Simulation summary

Compound, Case, Functional, Remark, Result
polar orthorhombic (Pca21) Hf0.5Zr0.5O2 with Sc on 9.38% of the cation sites and P on 9.38% of the cation sites, "stress-free, one quasi-random Hf13Zr13Sc3P3O64 cell", LDA, -, mean static dielectric constant at fixed strain 24.1; static dielectric constant along the long a axis at fixed strain 19.8; clamped static relative permittivity along b 25.5; clamped static relative permittivity along the polar axis c 26.9
CaTiO₃-based perovskite alloy with 1 Bi on the Ca sublattice and 1 Sc on the Ti sublattice per 8 formula units, "one quasi-random cell, stress-free, space group P1, pseudocubic axes a ≤ b ≤ c, single domain at 0 K and fixed strain", LDA, "the same calculation in r2SCAN+rVV10 missed its lab check; the perovskite cell's tilts and polarity may come from its cation order; functionals disagree on how polar it is; the cell is polar, so this may be a frozen ferroelectric's response; r2SCAN+rVV10 overestimates undoped CaTiO3's permittivity", mean static relative permittivity 162; static dielectric constant ε_0 in the a direction 161; b-axis static k value 195; static dielectric constant along c 130
"monoclinic (P21/c) HfO2 with La on 12.5% of the cation sites and compensating vacancies on 3.12% of the O sites, with the dopants filling adjacent cation planes in turn, normal to the polar phase's a axis", "stress-free, Hf28La4O62 cell", PBEsol, -, "mean static dielectric constant at fixed strain 20.6; ε_min^S (static, smallest principal value) 16.5; ε_2^S (static, ε_1^S ≤ ε_2^S ≤ ε_3^S, principal values) 21.1; ε_max^S (static, largest principal value) 24.1"
"HfO₂, tetragonal, S.G. P42/nmc, cation sites 3.12% Si and 3.12% Ce", "stress-free, one quasi-random Hf30SiCeO64 cell", HSE06, "the same calculation in r2SCAN+rVV10 missed its lab check; the tetragonal cell is distorted, and is tetragonal only on average", "mean static dielectric constant at fixed strain 26.0; ε_min^S (static, smallest principal value) 18.6; ε_2^S (static, ε_1^S ≤ ε_2^S ≤ ε_3^S, principal values) 27.6; ε_max^S (static, largest principal value) 31.9"
monoclinic (P21/c) Hf0.5Zr0.5O2 with La on 3.12% of the cation sites and H on 1.56% of the anion sites, "stress-free, one quasi-random Zr16Hf15LaO63H cell", r²SCAN+rVV10, -, "mean static dielectric constant at fixed strain 18.9; ε_min^S (static, smallest principal value) 15.6; ε_2^S (static, ε_1^S ≤ ε_2^S ≤ ε_3^S, principal values) 19.8; ε_max^S (static, largest principal value) 21.3"
"Y,P-codoped polar orthorhombic Hf₀.₅Zr₀.₅O₂ (Pca2₁) with 6.25% Y and 6.25% P on the cation sites", "stress-free, one quasi-random Hf14Zr14Y2P2O64 cell", r2SCAN, -, mean static dielectric constant at fixed strain 24.3; static dielectric constant along the long a axis at fixed strain 20.6; clamped static relative permittivity along b 24.2; clamped static relative permittivity along the polar axis c 28.1
monoclinic (P21/c) HfO2 with Ba on 6.25% of the cation sites and Nb on 12.5% of the cation sites, "stress-free, one quasi-random Hf26Nb4Ba2O64 cell", LDA, -, "mean static dielectric constant at fixed strain 20.9; ε_min^S (static, smallest principal value) 16.3; ε_2^S (static, ε_1^S ≤ ε_2^S ≤ ε_3^S, principal values) 22.5; ε_max^S (static, largest principal value) 23.8"
boron- and tantalum-doped TiO₂ anatase (1 B and 1 Ta in place of titanium in 16 formula units), "lowest arrangement found, stress-free, space group P1, the ideal anatase cell's axes a ≤ b, single domain at 0 K and fixed strain", r²SCAN+rVV10 with PBEsol's Born charges and ε∞, "this method missed its lab check; the cell is polar, so this may be a frozen ferroelectric's response", mean static relative permittivity 42.6; static dielectric constant ε_0 in the a direction 51.0; b-axis static k value 51.7; static dielectric constant along c 25.0